Computed values

BaCdSnP2 in R-3m, temperature: 600, bands: hse06, carriers: holes, doping: 19; phonons at Γ and the response to a field (r2SCAN+rVV10); total (electronic + ionic) dielectric constant passed to AMSET: 24.3; effective polar phonon frequency in energy units: 28 meV
tetragonal Au₄WO₅ in I4, temperature: 600, bands: hse06, carriers: holes, doping: 19; phonons at Γ and the response to a field (r2SCAN+U); total (electronic + ionic) dielectric constant passed to AMSET: 12.3; effective polar phonon frequency in energy units: 58 meV
LiZr2RhIrCuSn2 in R3m; phonons at Γ and the response to a field (r2SCAN+rVV10); total (electronic + ionic) dielectric constant passed to AMSET: 36.3; effective polar phonon frequency in energy units: 21 meV
hexagonal Ag₂PdO₃ in P6₃cm; phonons at Γ and the response to a field (r2SCAN); total (electronic + ionic) dielectric constant passed to AMSET: 14.9; effective polar phonon frequency in energy units: 37 meV
cubic LuAuSi in F4̄3m, temperature: 300, bands: hse06, carriers: holes, doping: 19; phonons at Γ and the response to a field (r2SCAN); total (electronic + ionic) dielectric constant passed to AMSET: 19.0; effective polar phonon frequency in energy units: 19 meV
CuZn2Au3Si2Te8 in P2; phonons at Γ and the response to a field (r2SCAN); total (electronic + ionic) dielectric constant passed to AMSET: 7.0; effective polar phonon frequency in energy units: 21 meV
monoclinic PbSnS₂ in P2₁/c, temperature: 600, bands: hse06, carriers: electrons, doping: 19; phonons at Γ and the response to a field (r2SCAN+rVV10); total (electronic + ionic) dielectric constant passed to AMSET: 33.6; effective polar phonon frequency in energy units: 28 meV
Hg3ZnS4 in I-42m, temperature: 600, bands: hse06, carriers: electrons, doping: 19; phonons at Γ and the response to a field (r2SCAN); total (electronic + ionic) dielectric constant passed to AMSET: 19.8; effective polar phonon frequency in energy units: 21 meV
AgGaTe2 in I-42d, temperature: 600, bands: hse06, carriers: holes, doping: 19; phonons at Γ and the response to a field (r2SCAN); total (electronic + ionic) dielectric constant passed to AMSET: 12.3; effective polar phonon frequency in energy units: 22 meV
CsPbP in P63mc, temperature: 600, bands: hse06, carriers: holes, doping: 19; phonons at Γ and the response to a field (r2SCAN+rVV10); total (electronic + ionic) dielectric constant passed to AMSET: 11.8; effective polar phonon frequency in energy units: 21 meV
CuAu3Ga3AlTe8 in P-4; phonons at Γ and the response to a field (r2SCAN+rVV10); total (electronic + ionic) dielectric constant passed to AMSET: 16.3; effective polar phonon frequency in energy units: 14 meV
monoclinic LiMg₂InSb₄ in Pc, temperature: 600, bands: hse06, carriers: holes, doping: 19; phonons at Γ and the response to a field (r2SCAN); total (electronic + ionic) dielectric constant passed to AMSET: 20.6; effective polar phonon frequency in energy units: 17 meV
Cu4SnP10 in R3m, temperature: 600, bands: hse06, carriers: electrons, doping: 19; phonons at Γ and the response to a field (r2SCAN); total (electronic + ionic) dielectric constant passed to AMSET: 16.0; effective polar phonon frequency in energy units: 12 meV
HgCdAs2P2 in P41, temperature: 600, bands: hse06, carriers: electrons, doping: 19; phonons at Γ and the response to a field (r2SCAN); total (electronic + ionic) dielectric constant passed to AMSET: 15.4; effective polar phonon frequency in energy units: 11 meV
In2Al2GeTe4 in C2, temperature: 600, carriers: electrons, doping: 19; phonons at Γ and the response to a field (r2SCAN+rVV10); total (electronic + ionic) dielectric constant passed to AMSET: 11.8; effective polar phonon frequency in energy units: 22 meV
tetragonal Cu₂HgTiSe₄ in I4̄2m, temperature: 600, bands: hse06, carriers: holes, doping: 19; phonons at Γ and the response to a field (r2SCAN); total (electronic + ionic) dielectric constant passed to AMSET: 20.2; effective polar phonon frequency in energy units: 13 meV
monoclinic CuAu₃Ga₂Al₂Te₈ in P2; phonons at Γ and the response to a field (r2SCAN+rVV10); total (electronic + ionic) dielectric constant passed to AMSET: 11.4; effective polar phonon frequency in energy units: 18 meV
rhombohedral AgScSe₂ in R3̄m, temperature: 300, bands: hse06, carriers: holes, doping: 19; phonons at Γ and the response to a field (r2SCAN); total (electronic + ionic) dielectric constant passed to AMSET: 27.3; effective polar phonon frequency in energy units: 23 meV
hexagonal W₅MoTe₁₂ in P6̄2m, temperature: 900, bands: hse06, carriers: electrons, doping: 19; phonons at Γ and the response to a field (r2SCAN+rVV10); total (electronic + ionic) dielectric constant passed to AMSET: 15.4; effective polar phonon frequency in energy units: 28 meV
orthorhombic MgIn₂SnO₆ in Ibca, temperature: 300, bands: hse06, carriers: electrons, doping: 19; phonons at Γ and the response to a field (r2SCAN); total (electronic + ionic) dielectric constant passed to AMSET: 10.0; effective polar phonon frequency in energy units: 69 meV
rhombohedral Bi₆TeO₁₂ in R3̄, temperature: 900, bands: hse06, carriers: electrons, doping: 19; phonons at Γ and the response to a field (r2SCAN); total (electronic + ionic) dielectric constant passed to AMSET: 25.9; effective polar phonon frequency in energy units: 50 meV
InGaTe2 in R3m, temperature: 600, bands: hse06, carriers: electrons, doping: 19; phonons at Γ and the response to a field (r2SCAN+rVV10); total (electronic + ionic) dielectric constant passed to AMSET: 10.6; effective polar phonon frequency in energy units: 22 meV
NaCu7Ti2Se8 in F-43m, temperature: 300, bands: hse06, carriers: electrons, doping: 19; phonons at Γ and the response to a field (r2SCAN); total (electronic + ionic) dielectric constant passed to AMSET: 9.2; effective polar phonon frequency in energy units: 20 meV
orthorhombic CuNbW₂Te₆ in Cmc2₁, temperature: 600, bands: hse06, carriers: holes, doping: 19; phonons at Γ and the response to a field (r2SCAN); total (electronic + ionic) dielectric constant passed to AMSET: 16.9; effective polar phonon frequency in energy units: 18 meV